DFT results

Compound	Space group	System	Theory	Closest lead–phosphorus distance, charge state +1 [Å]	Pb dopant offset from the lattice site at q = +1 [Å]	Closest lead–phosphorus distance, charge state 0 [Å]	Pb dopant offset from the lattice site at q = 0 [Å]	Closest lead–phosphorus distance, charge state -1 [Å]	Pb dopant offset from the lattice site at q = -1 [Å]
zinc-blende GaP	F-43m	Pb on Ga's site	DD-RSH-CAM	2.54	0.07	2.59	0.05	2.66	0.61